DFT results

| Compound | Symmetry | Case | Functional | Remark | Defect formation enthalpy with the Fermi energy at midgap [eV] |
|---|---|---|---|---|---|
| 1T-HfS$_{2}$ | P-3m1, trigonal | $\mathrm{Nb_{Hf}}$ center, in the growth that favours it most | r2SCAN+rVV10 with HSE06 band edges | - | 0.50 |
| Au$_{2}$(Se$_{2}$O$_{5}$)(SeO$_{3}$)$_{2}$ | C2/c, monoclinic | $\mathrm{Cu_{i}}$ center, in equilibrium with the phases into which the crystal would decompose | r2SCAN with HSE06 band edges | further charges may be stable | 1.52 |
| ZrO$_{2}$ | P4$_{2}$/nmc, tetragonal | $\mathrm{Zr_{i}}$ center, in the growth that favours it most | r2SCAN with HSE06 band edges | further charges may be stable | -0.61 |
| LiNbO3-type ZnSnO3 | R3c | Cr on Sn's site, in the growth that favours it most | r2SCAN with HSE06 band edges | - | 1.20 |
| Zn$_{3}$InGaO$_{6}$ | R3m, rhombohedral | $\mathrm{Mg_{Ga}}$ center, in the growth that favours it most | r2SCAN with HSE06 band edges | - | 0.60 |
| shcherbinaite (V$_{2}$O$_{5}$) | - | $\mathrm{Mo_{V}}$ center, in the growth that favours it most | r2SCAN+rVV10 with HSE06 band edges | further charges may be stable | -0.67 |
| Ruddlesden-Popper Ba2SnO4 | I4/mmm | Sb on Sn's site, in the growth that favours it most | r2SCAN with HSE06 band edges | - | -0.84 |
| antiperovskite Sr$_{3}$GeO | Pnma, orthorhombic | $\mathrm{As_{Ge}}$ center, in the growth that favours it most | r2SCAN+rVV10 with HSE06 band edges | further charges may be stable | 0.19 |
| RbNa$_{2}$BO$_{3}$ | Pmmn, orthorhombic | $\mathrm{B_{i}}$ center, in the growth that favours it most | r2SCAN with HSE06 band edges | further charges may be stable | 2.86 |
| Li$_{4}$UO$_{5}$ | I4/m, tetragonal | $\mathrm{Nb_{U}}$ center, in the growth that favours it most | r2SCAN with HSE06 band edges | - | 0.60 |
| Rb$_{2}$Li$_{2}$SiO$_{4}$ | P-1, triclinic | $\mathrm{Al_{Si}}$ center, in the growth that favours it most | r2SCAN with HSE06 band edges | - | -0.14 |
| Ag$_{2}$HfF$_{6}$ | P-62m, hexagonal | $\mathrm{O_{F}}$ center, site 3f at 0.23 0 0, in the growth that favours it most | r2SCAN with HSE06 band edges | further charges may be stable | 1.69 |
| Ba$_{5}$SrO$_{6}$ | C2/m, monoclinic | $\mathrm{Sr_{i}}$ center, in the growth that favours it most | r2SCAN with HSE06 band edges | further charges may be stable | 1.05 |
| LiBa2ReN4 | P21/m | C on N's site, site 2e at 0.38 0.25 0.63, in the growth that favours it most | r2SCAN with HSE06 band edges | - | 1.67 |
| Hf$_{2}$ON$_{2}$ | P1, triclinic | $\mathrm{C_{N}}$ center, site 1a at 0.5 0.26 0.03, in the growth that favours it most | r2SCAN with HSE06 band edges | further charges may be stable | 2.46 |
| β-Si$_{3}$N$_{4}$ | - | $\mathrm{Y_{Si}}$ center, in the growth that favours it most | r2SCAN with HSE06 band edges | - | 3.24 |
| CaGe(BO3)2 | R-3 | Al on Ge's site, in the growth that favours it most | r2SCAN with HSE06 band edges | further charges may be stable | -0.05 |
| orthorhombic Zr$_{3}$N$_{4}$ | - | $\mathrm{Nb_{Zr}}$ center, site 4c at 0.07 0.25 0.12, in equilibrium with the phases into which the crystal would decompose | r2SCAN with HSE06 band edges | further charges may be stable | -0.32 |
| SrZrO$_{3}$ | Pnma, orthorhombic | $\mathrm{Zr_{i}}$ center, in the growth that favours it most | r2SCAN with HSE06 band edges | further charges may be stable | -0.72 |
| pyrite-type SnO$_{2}$ | Pa-3, cubic | $\mathrm{Nb_{Sn}}$ center, in the growth that favours it most | r2SCAN with HSE06 band edges | further charges may be stable | -1.10 |
| ilmenite-type MgSiO$_{3}$ | - | $\mathrm{Al_{Si}}$ center, in the growth that favours it most | r2SCAN with HSE06 band edges | further charges may be stable | -0.86 |
| Hf$_{2}$(CN$_{2}$)N$_{2}$ | P-3m1, trigonal | $\mathrm{Tm_{Hf}}$ center, in equilibrium with the phases into which the crystal would decompose | r2SCAN with HSE06 band edges | - | 0.69 |
| La$_{3}$CuO$_{2}$S$_{3}$ | Pnma, orthorhombic | $\mathrm{S_{O}}$ center, site 4c at 0.23 0.25 0.99, in the growth that favours it most | r2SCAN with HSE06 band edges | - | 1.35 |
| ordered Ge$_{0.25}$Si$_{0.75}$O$_{2}$ | P3$_{2}$21, trigonal | $\mathrm{H_{i}}$ center, in the growth that favours it most | r2SCAN with HSE06 band edges | - | 1.21 |